LDA predicts that VS2 in P63/mmc has a calculated E_gap of 0.0 eV.
PET-OMat-S (machine-learned potential) predicts that perovskite KZnF3 (uniaxially strained by +1% along [001]) has an E_strain of 0.365 meV/atom and a uniaxial stress (tension positive) of 0.841 GPa.
PBE gives VNiAg in Imm2 an E_f of 0.2 eV/atom.
r2SCAN gives Cs2NaInF6 in Fm-3m a calculated minimum direct band gap of 6.141 eV.
revPBE predicts that γ-Si3N4 has a calculated E_gap of 3.4 eV. When it is measured, the band gap is 5.05 eV (γ, spinel).
BLYP gives GeSiO4 in Cc (+2% biaxial strain in the (100) plane, other dimensions held) an electron effective mass m* of 0.54 m_0.
HSE06@PBE predicts that Li2TaNbO6 in R3 (+2.25% biaxial strain in the (10-10) plane) has a calculated minimum direct band gap of 6.024 eV.
PET-OMat-S (machine-learned potential) predicts that In2Ga2AsSb3 in Pmm2 has an average volume per atom of 32 Å³ per atom.